DFT results

We ran rev-vdW-DF2 on the reaction Ru(hfac)2* + O* → Ru(CF3C(O)CC(CF3)O)(hfac)* + OH* on Ru(0001) (hfac: hexafluoroacetylacetonate) (remark: this method missed its lab check) and found that its activation barrier from the separately adsorbed reactants is 2.08 eV.